{"compound": "W3Ru", "space_group": "#71", "system": "with the lattice vectors of V3Ru", "method": "PBEsol", "wavenumber of the lowest-lying optical phonon at the Brillouin zone centre (negative if imaginary) [1/cm]": 116.3}
{"compound": "Zr2CuH2", "space_group": "#139", "method": "r2SCAN", "wavenumber of the lowest-lying optical phonon at the Brillouin zone centre (negative if imaginary) [1/cm]": 126.9}
{"compound": "ordered Cd0.25Hg0.25Zn0.5S", "space_group": "#160", "system": "uniaxially strained by -4.5% along [11-20]", "method": "PBEsol", "wavenumber of the lowest-lying optical phonon at the Brillouin zone centre (negative if imaginary) [1/cm]": 24.78}
{"compound": "Nb8AsP7", "space_group": "Cmm2", "system": "-0.8% biaxial strain in the (010) plane", "method": "MACE-MPA-0 (machine-learned potential)", "wavenumber of the lowest-lying optical phonon at the Brillouin zone centre (negative if imaginary) [1/cm]": 85.48}